Computed values

r²SCAN+rVV10 run on clean TiN(100) surface, HfCl4 adsorbed on a full inhibitor layer of pyridine (bound by pyridine → C5H4N* + ½ H2; 4.5 per nm²), less one molecule per cell,, 1.78 nm² periodic slab model (remark: not checked against measurements) finished: energy of molecular adsorption, with negative values meaning bound = -1.20 eV
optB88-vdW//r²SCAN+rVV10 run on clean (0001) surface of ruthenium, (cyclopentadienyl)tris(dimethylamido)hafnium adsorbed on a full inhibitor layer of benzotriazole (bound by benzotriazole → C6H5N3*; 1.9 per nm²), less one molecule per cell,, 1.57 nm² periodic slab model (remark: not checked against measurements) finished: energy of molecular adsorption, with negative values meaning bound = -1.30 eV
rev-vdW-DF2//r²SCAN+rVV10 run on amorphous Al2O3 with 7.2 OH per nm², MoCl5 adsorbed on a full inhibitor layer of benzotriazole (bound by benzotriazole + OH* → C6H4N3* + H2O; 3.6 per nm²), 1.11 nm² cell (remark: not checked against measurements; includes a rearrangement of the surface; one patch of a glass that a learned potential made; the slab has a lower form) finished: energy of molecular adsorption, with negative values meaning bound = -0.53 eV
optB88-vdW//r²SCAN+rVV10 run on amorphous SiO2 film surface with an areal OH density of 4.1/nm², MoOCl4 adsorbed, 1.45 nm² periodic slab model (remark: not checked against measurements; one patch of a glass that a learned potential made; the slab has a lower form) finished: energy of molecular adsorption, with negative values meaning bound = -0.95 eV
HSE06-D3(BJ)//r²SCAN+rVV10 run on β-Si3N4(0001) with 6.0 OH/nm² and 6.0 NH/nm², bis(ethylcyclopentadienyl)ruthenium adsorbed on a full inhibitor layer of (dimethylamino)trimethylsilane (bound by SiMe3(NMe2) + H* → SiC3H9* + C2H7N; 2.0 per nm²), 1.50 nm² periodic slab model (remark: not checked against measurements; the slab has a lower form) finished: energy of molecular adsorption, with negative values meaning bound = -0.70 eV
RPBE//r²SCAN+rVV10 run on bare W(110), H2O adsorbed on a full inhibitor layer of (dimethylamino)trimethylsilane (bound by SiMe3(NMe2) → SiC5H14N* + ½ H2; 2.0 per nm²), 1.48 nm² cell (remark: r2SCAN+rVV10 missed its lab check on layers' densities and losses) finished: energy of molecular adsorption, with negative values meaning bound = 0.36 eV
optB88-vdW//r²SCAN+rVV10 run on amorphous HfO2 film surface with an areal OH density of 6.7/nm², 1-hexyne adsorbed, 1.19 nm² periodic slab model (remark: not checked against measurements; one patch of a glass that a learned potential made) finished: energy of molecular adsorption, with negative values meaning bound = -1.09 eV
rev-vdW-DF2//r²SCAN+rVV10 run on clean (110) surface of molybdenum, HfCl4 adsorbed on a full inhibitor layer of pyridine (bound by pyridine → C5H4N* + ½ H2; 4.6 per nm²), less one molecule per cell,, 1.54 nm² periodic slab model (remark: not checked against measurements; the inhibitors move aside, over an unknown barrier) finished: energy of molecular adsorption, with negative values meaning bound = -1.19 eV
optB88-vdW//r²SCAN+rVV10 run on clean C54-TiSi2(001) surface, bis(tert-butylimido)bis(dimethylamido)molybdenum adsorbed, 1.57 nm² periodic slab model (remark: not checked against measurements; includes a rearrangement of the surface; the adsorbed molecule has a nearly broken bond; the slab has a lower form) finished: energy of molecular adsorption, with negative values meaning bound = -3.62 eV
rev-vdW-DF2//r²SCAN+rVV10 run on Cu2O(100) model of the Cu native oxide, with 5.6 bridging OH sites per nm², HfCl4 adsorbed on a full inhibitor layer of ethanol (bound by EtOH + OH* → C2H5O* + H2O; 5.6 per nm²), 1.43 nm² periodic slab model (remark: not checked against measurements) finished: energy of molecular adsorption, with negative values meaning bound = -0.30 eV
rev-vdW-DF2//r²SCAN+rVV10 run on bare Cu(111), (cyclopentadienyl)tris(dimethylamido)hafnium adsorbed on a full inhibitor layer of 2,2,6,6-tetramethyl-3,5-heptanedione (enol) (bound by Hthd → C11H19O2* + ½ H2; 1.3 per nm²), 1.48 nm² cell (remark: not checked against measurements; the inhibitors move aside, over an unknown barrier) finished: energy of molecular adsorption, with negative values meaning bound = -0.78 eV
optB88-vdW//r²SCAN+rVV10 run on clean (111) surface of platinum, MoCl5 adsorbed on a full inhibitor layer of ethanol (bound by EtOH → C2H5O* + ½ H2; 4.2 per nm²), 1.67 nm² periodic slab model (remark: not checked against measurements; the reference layer relaxed to a lower form) finished: energy of molecular adsorption, with negative values meaning bound = -0.92 eV
HSE06-D3(BJ)//r²SCAN+rVV10 run on Ge(100)-(2×1):H with one H per dimer atom, methylsilane adsorbed, 1.28 nm² periodic slab model (remark: not checked against measurements) finished: energy of molecular adsorption, with negative values meaning bound = -0.37 eV
HSE06-D3(BJ)//r²SCAN+rVV10 run on 4H-SiC(0001), with one H on each top Si atom, bis(cyclopentadienyl)ruthenium adsorbed, 0.98 nm² cell (remark: not checked against measurements; on the hexagonally stacked one of this polytype's two terraces) finished: energy of molecular adsorption, with negative values meaning bound = -0.54 eV
r²SCAN+rVV10 run on a-MoO3 with 4.1 OH/nm² (Mo native oxide model), MoCl5 adsorbed on a full inhibitor layer of butanethiol (bound by BuSH + OH* → C4H9S* + H2O; 4.1 per nm²), 1.46 nm² periodic slab model (remark: not checked against measurements; one patch of a glass that a learned potential made) finished: energy of molecular adsorption, with negative values meaning bound = -0.74 eV